Ba2HgAsP (space group Cmc2_1, No. 36) | M06-SX (remark: doubtful: it includes the strain energy of another functional's geometry) | formation energy referenced to the Cmc21 phases of Ba2HgAs2 and Ba2HgP2 -4.016 meV atom⁻¹